DFT results

compound & system & theory & remark & stable charge state throughout the Si band gap [e] \\
\hline
interstitial O near the HfSiO4/Si(001) interface & 7.1 Å into the amorphous HfSiO4 from interface 2, the lower (001) face of Si against HfSiO4, bonded to 1 Hf + 1 O at charge 0, bonded to 1 Hf + 1 Si at charge -2 & TASK & one site in one model; shallow levels aren't counted & -2 \\